DFT results

[r2SCAN] Ba2SrCa7 in Cmmm: d(log moment)/d(log volume) = -0.11, B = 12.9 GPa
[r2SCAN] triclinic RhSi3As2 in P1, No. 1: electron density-of-states effective mass = 0.50 m0, NC (300 K) = 8.8e+18 cm⁻³, energy separation between the two lowest conduction bands = 0.48 eV, mh* = 0.52 m0, effective hole mass for density of states calculations = 0.85 m0, valence band effective density of states Nv at 300 K = 2e+19 cm⁻³
[r2SCAN] YbAgSb in Pnma: elastic stiffness constant C44 = 28.2 GPa, elastic stiffness constant C55 = 22.4 GPa, elastic stiffness constant C66 = 29.6 GPa
[r2SCAN] Cu4Au3Al in Immm: unscreened Drude plasma energy = 6.54 eV, smallest principal Drude plasma energy ħω_p = 5.60 eV, LSPR quality factor −ε′/ε″ (λ = 633 nm) = 2.0, solar absorptance of an opaque sample = 23 %, luminous transmittance of a 10 nm thick film = 44 %, hyperbolic spectral bandwidth Δ(ħω) = 0.00 eV